DFT results

compound, space group, system, method, ΔV/V0 [%]
hcp Cd, P63/mmc, at p = 2 GPa, DFT-PBEsol, -2.922
L10 ZnPt, -, at p = 5 GPa, DFT-PBEsol, -2.302